First-principles data

| crystal | space group | system | measured | method | remark | result |
|---|---|---|---|---|---|---|
| ordered Ta0.5Nb0.5P | P-6m2 | - | - | DFT (PBEsol) | - | ΔE_f -1.05 eV per atom |
| FeCoPt2 | Cmmm | - | - | DFT (PBEsol) | - | cell parameter a 5.354 Å; b 29.49 Å; c-axis length 2.677 Å; theoretical density 15.87 g/cm3; average nearest-neighbor distance 2.633 Å; shortest distance between platinum and a neighbouring atom 2.620 Å |
| diamond cubic Si | Fd-3m | - | a = 5.42 Å (298 K), density = 2329 kg/m³ (diamond cubic, 298 K) | DFT (PBEsol) | - | cell parameter a 5.432 Å; theoretical density 2.328 g/cm3; average nearest-neighbor distance 2.352 Å |
| ordered Hf0.5Ti0.5Ge | Pmma | +3.6% biaxial strain in the (001) plane | - | DFT (PBEsol) | - | volume per atom 17.1 A^3/atom |
| PtNiAlAs | Pmn21 | - | - | MACE-MPA-0 (machine-learned potential) | - | ΔE_f -0.50 eV per atom |
| Mg3SiTe | Pmmm | - | - | WC | doubtful: it includes the strain energy of another functional's geometry | ΔE_f -0.17 eV per atom |
| Fe3Co2Pt | P4/mmm | - | - | MACE-MPA-0 (machine-learned potential) | - | lowest zone-centre optic mode frequency (negative when imaginary) 85.47 cm-1 |
| Co3Ni4Cu3 | P3m1 | -2% biaxial strain in the (0001) plane | - | EAM (force field) | - | strain energy 10.68 meV/atom; average in-plane stress (σ_xx + σ_yy)/2 (tensile > 0) -7.966 GPa |
| ordered Ta0.5Nb0.5Al3 | C2/m | +0.8% uniaxial strain along [001] | - | DFT (r2SCAN) | - | cell parameter a 14.31 Å; b 3.827 Å; c-axis length 9.430 Å; theoretical density 5.742 g/cm3; average nearest-neighbor distance 2.707 Å; shortest Ta nearest-neighbour distance 2.711 Å |
| Pb2HfTiO6 | P4mm | +1% uniaxial strain along [001] | - | DFT (PBE) | - | computed E_gap 2.35 eV |
| Ge2C3 | R-3m | - | - | GFN1-xTB (tight binding) | doubtful: it relaxed to a cell whose proportions differ from the given one's by over 8% | volume per atom 11.7 A^3/atom |
| ordered InP0.5Sb0.5 | P3m1 | +0.5% biaxial strain in the (11-20) plane | - | DFT (PBEsol) | - | volume per atom 30.0 A^3/atom |